Computed values

compound; symmetry; method; remark; DOS near EF (about ±0.2 eV) [states/eV per atom]
Fe₄HfSi₃; P4/mmm, No. 123; WC+SOC; doubtful: the average over energy may be far from the value at the Fermi level itself, and can even change the other way; 0.351